Simulation summary

| Compound | System | Method | Remark | Reactive adsorption energy from the gas (negative if exothermic) [eV] |
|---|---|---|---|---|
| atomic O adsorbed on β-Si3N4(10-10) with 4.5 NH2 and 4.5 NH per nm² | coverage 0.76 per nm², reacted: NOH2 (with NH2 from the surface, on Si) | RPBE-D3//r2SCAN+rVV10 | not checked against measurements; other products may be lower | -3.35 |